amorphous InGaZnO4 of low density (4.75 g/cm³), Ga atom (with a share of the trapped electrons; neighbours O at 1.87, 1.89 and 1.94 Å; nearest metal Ga at 2.42 Å; 3.14 Å from the defect) at interstitial H (charge -1; as a hydroxyl; nearest metals Ga at 2.4 Å, Zn at 2.6 Å, In at 2.6 Å, Ga at 3.0 Å and Ga at 3.1 Å) by r2SCAN ΔSCF (remark: not checked against measurements; a learned potential made the glass; metals trap two of the electrons, and in HSE06 such forms are almost never as stable as charge +1; includes a lasting rearrangement of the glass; without the cell's charged background, about 0.2 eV higher per unit of positive charge) → core-level Ga 2p binding-energy shift (relative to its element's mean in the defect-free film) -0.53 eV